First-principles data

O2 adsorbed on α-quartz SiO2(0001) with 9.7 × 10¹⁴ geminal silanols per cm², adsorbed as the whole molecule, 0.70 per square nanometre | ωB97M-V//r2SCAN+rVV10 (remark: the same calculation in r2SCAN+rVV10 missed its lab check) | adsorption energy E_ads (negative = exothermic): -0.13 eV